Simulation summary

According to Boltzmann equation in the hybrid HSE06, AgZn₂GaS₄ in I-42m has a share of the lattice thermal conductivity that is tunnelling between modes at 300 K by the Boltzmann equation in HSE06 of 1.84 %, a ratio of the best direction's lattice thermal conductivity to the worst's at 300 K by the Boltzmann equation in HSE06 of 1.09, a lattice thermal conductivity in its worst direction at 300 K by the Boltzmann equation in HSE06 of 5.45 W/(m K), a mean width of the phonons, as a share of their frequency, at 300 K by the Boltzmann equation in HSE06 of 1.74 % and a mean lattice thermal conductivity in HSE06 at 300 K of 5.77 W/(m K).